DD-RSH-CAM run on wurtzite beryllia (P63mc), Cr interstitial (remark: a lower state may be missing; a further charge may be stable; the carriers may be the host's own; a charge may not be stable; this method missed its lab check) finished: highest thermodynamically stable charge state = 4 e